According to HSEsol, a (100)-oriented ordered AlP₀.₆As₀.₄ surface in Imm2 (5.9 Å slab) has an electron affinity of 5.08 eV.
When InSe (phase not stated) is measured, the formation enthalpy is -28.2 kcal/mol (298 K, combustion calorimetry). According to PBE+D3(BJ), beta-InSe in P63/mmc has an energy of formation of -0.48 eV per atom.
According to SevenNet-l3i5 (machine-learned potential), oxygen-site nitrogen (NO) (next to 1 Zr) in ordered PbZr₀.₅Ti₀.₅O₃ in Pm (on 1 of 18 sublattice sites) has a substitution energy of 4.53 eV.
According to PBEsol, a (110)-oriented surface of caesium hexafluorogermanate (Cs₂GeF₆) in Fm3̄m (13.0 Å slab) has a computed smallest direct gap of 5.904 eV.
At the MACE-MPA-0 (machine-learned potential) level, Na4Ta2NbBiO12 in I4/mmm shows a volume of 13.2 Å³ per atom.
At the PBE level, the (10-10) surface of NiAs-type CrSb in P63/mmc (13.9 Å film) shows a work function of 4.80 eV.
According to PBEsol, a (110)-oriented beta1-NiZn surface (9.6 Å slab) has a density of states within about 0.2 eV of the Fermi level of 0.408 states/eV per atom.
At the PBE level, a (001)-oriented MnP-type nickel monosilicide surface (8.4 Å slab) shows a mean distance to the nearest neighbour of 2.278 Å, a distance between the film's outermost nuclei of 6.938 Å and a shortest distance between two atoms of 2.243 Å.
According to HSE06, a neutral sulfur self-interstitial (Sᵢ) in ordered SnS₁.₅Se₀.₅ in P3m1 (24-atom supercell at +1% (0001) epitaxial strain) has a computed widest gap near the Fermi level of 0.754 eV and a computed gap between filled and empty levels of 0.754 eV.
According to PBEsol, a (010)-oriented ordered Mg₀.₅Zn₀.₅O surface in C2/m (6.0 Å slab) has a mean distance to the nearest neighbour of 1.995 Å, a distance between the film's outermost nuclei of 4.723 Å and a shortest distance between two atoms of 1.965 Å.
At the r2SCAN level, ordered Cs₀.₂₅Rb₀.₇₅F in Pm3̄m shows a mean electron mass of 0.47 electron masses.
Experiment gives CdS (hexagonal, P63mc) a bulk modulus of 59 GPa (polycrystal, 293 K). According to PET-OMAD-S (machine-learned potential), zinc-blende CdS in F-43m has a bulk modulus of 60 GPa.
At the SevenNet-0 (machine-learned potential) level, a (112̄0)-oriented InGa₂SbAs₂ surface in P3m1 (8.4 Å slab) shows a surface energy of 0.39 J/m².
At the WC level, the (11-20) surface of MgCdZnTe3 in P3m1 (9.1 Å film) shows a computed band gap of 1.92 eV.
According to LDA, a neutral nitrogen vacancy (VN) (next to 6 Hf) in hafnium niobium nitride (HfNbN₂) in P3̄m1 (pure-element reservoirs, 32-atom supercell) has a defect formation energy of 4.38 eV.
According to PBEsol, the (010) surface of TiMo in Cmmm (13.9 Å film) has a work function of 4.72 eV.
At the LDA level, a neutral In-on-P antisite in rock-salt InP in Fm-3m (32-atom cell, In-rich) (remark: doubtful) shows a defect formation energy of 0.10 eV.
According to PBEsol, a 2D sheet of tungsten(IV) telluride (WTe₂) has an electron affinity of 3.54 eV.
According to PBE+D3(BJ), a 2D sheet of zirconium tin sulfide (ZrSnS₄) in P2/m (1L nanosheet) has a mean distance to the nearest neighbour of 2.558 Å, a height between the outermost atoms of 2.951 Å, a lattice constant a of 3.642 Å and a lattice constant b of 6.387 Å.
At the PBEsol level, intermetallic Ca₂HgSn in I4/mmm shows a volume of 26.9 Å³ per atom.
According to PBEsol, a (001)-oriented MoPt2-type VNi₂ surface (11.3 Å slab) has a surface energy of 3.11 J/m².
At the RPBE level, a neutral Ca vacancy in rock-salt CaS in Fm-3m (32-atom cell) (remark: doubtful: the moment doesn't fit the electron count, so bands are partly filled on this k-mesh) shows a net spin moment of the cell of 1.363 μB and a largest spin moment on one atom of 0.157 μB.
At the GFN1-xTB (tight binding) level, niobium molybdenum sulfide (NbMo₃S₈) in P6̄m2 (remark: doubtful: it relaxed to a cell whose proportions differ from the given one's by over 8%) shows a density of states within about 0.4 eV of the Fermi level of 0.227 states/eV per atom.
At the PBE+D3(BJ) level, a 2D sheet of Janus PtSSe (3-layer-thick film) shows a cleavage energy of 0.76 J/m².
According to r2SCAN, IrPd2NiSi2 in P3m1 has a density of states within about 0.2 eV of the Fermi level of 0.359 states/eV per atom.
At the PBEsol level, a 2D sheet of W₂MoS₅Se (remark: doubtful) shows an ionization potential of 5.86 eV.
According to PBEsol, platinum palladium silicide (PtPdSi) in I4̄m2 has a bulk modulus of 207 GPa.
At the PET-OMAD-S (machine-learned potential) level, gallium aluminum arsenide (Ga₂AlAs₃) in Cmc2₁ shows an energy of formation of -0.35 eV per atom.
At the Stillinger-Weber (force field) level, ordered ZnTe₀.₅Se₀.₅ in Pmc2₁ shows a volume of 25.6 Å³ per atom.
Experiment gives Al (fcc, Fm-3m) a mean surface energy of 1.1 J/m². According to r2SCAN+D3(BJ), a (001)-oriented fcc aluminium surface (14.1 Å slab) has a surface energy of 1.37 J/m².
At the HSE06@PBE level, a (0001)-oriented β-trisilicon tetranitride surface (4.4 Å slab) shows an ionization potential of 6.75 eV.
At the LDA level, a (010)-oriented surface of titanium orthosilicate (TiSiO₄) in Pmc2₁ (15.3 Å slab) shows an electron affinity of 3.64 eV.